First-principles data

SrAgTeF (100) (No. 129), 4.3 Å thick film / HSE / calculated lowest direct band-gap energy E_dir 1.595 eV